First-principles data

NbBaO3 (space group Cmcm, #63) by r2SCAN+rVV10 → shear modulus of elasticity 71 GPa, modulus of elasticity 184 GPa
Ru3B2 (space group P63/mmc, #194) by r2SCAN → shear modulus of elasticity 163 GPa, modulus of elasticity 419 GPa